DFT results

crystal  symmetry  system  theory  remark  result
ZnTe  -  substitutional titanium impurity at the zinc site, 1 out of 16  r²SCAN+D3(BJ)  -  net spin moment of the cell 2 μB; largest spin moment on one atom 1.617 μB
tetragonal Pd3CuIn2  P4/mmm  (110) facet, film thickness 9.2 Å  PBEsol  -  density of states within about 0.2 eV of the Fermi level 0.442 states/eV per atom
monoclinic Cd2HgZn3Se6  Cm  -  r2SCAN  -  lattice constant a 15.46 Å; lattice constant b 4.150 Å; lattice constant c 10.00 Å
rhombohedral RhPt4  R-3m  (0001) facet, film thickness 11.2 Å  AM05  doubtful: it includes the strain energy of another functional's geometry  surface energy 1.93 J/m2
C15 TiCo2  Fd-3m  substitutional gallium impurity at the cobalt site, with 25% gallium  r2SCAN  doubtful: the average over energy may be far from the value at the Fermi level itself, and can even change the other way  density of states within about 0.4 eV of the Fermi level 1.151 states/eV per atom
tetragonal VIr6Rh  P4/mmm  neutral hydrogen at an interstitial site, 32-atom simulation cell  r2SCAN  -  density of states within about 0.4 eV of the Fermi level 0.854 states/eV per atom
monoclinic Bi2Ge2O7  C2/m  (110) facet, film thickness 11.3 Å  EV93  -  ionization energy 5.65 eV
hexagonal NiCu15  P-6m2  neutral copper vacancy (site 2 of 5), 48-atom simulation cell  PBEsol  -  density of states within about 0.4 eV of the Fermi level 0.377 states/eV per atom
monoclinic Ba2SrCaSe3S  Pm  -  PET-MAD-S 1.6 (machine-learned potential)  -  shear modulus (Hill average) 28.34 GPa; Young's modulus (Hill average) 70.34 GPa; highest zone-centre vibration of the computed cell 208.3 cm⁻¹; energy of mixing from Ba2SrCaSe4 and Ba2SrCaS4 in the P2/m structure 3.592 meV/atom; Poisson's ratio (Hill average) 0.241; longitudinal speed of sound in a polycrystal 4.331 km/s
ZrPd2Zn2  P4/mbm  (101) surface, 10.6 Å film  r²SCAN+SOC  -  calculated band gap 0.00 eV
monoclinic In2GaTe3  C2/m  -  PBEsol  -  density of states within about 0.4 eV of the Fermi level 0.414 states/eV per atom
rhombohedral Y8CSe3S4  R-3m  neutral selenium vacancy, 32-atom cell, chemical potentials of the pure elements  r2SCAN  -  defect formation energy 4.23 eV
orthorhombic Mg2CdZnTe4  Amm2  neutral cadmium on the zinc site, 48-atom simulation cell  HSE06  -  calculated widest gap near the Fermi level 2.310 eV; calculated gap between filled and empty levels 2.310 eV
orthorhombic Ta2Ru  Fmmm  -  r2SCAN  -  shear modulus (Hill average) 79.37 GPa; Young's modulus (Hill average) 215.4 GPa; Poisson's ratio (Hill average) 0.357; longitudinal speed of sound in a polycrystal 4.789 km/s; transverse speed of sound in a polycrystal 2.258 km/s; elastic Debye temperature 297.4 K
hexagonal La3AgSnSe7  P63  substitutional arsenic impurity at the selenium site (site 2 of 3), 1 out of 14  r2SCAN  doubtful  net spin moment of the cell 0.333 μB; largest spin moment on one atom 0.101 μB
rhombohedral PtAl4Si  R-3m  neutral silicon self-interstitial, 24-atom simulation cell  LDA  doubtful  density of states within about 0.4 eV of the Fermi level 0.270 states/eV per atom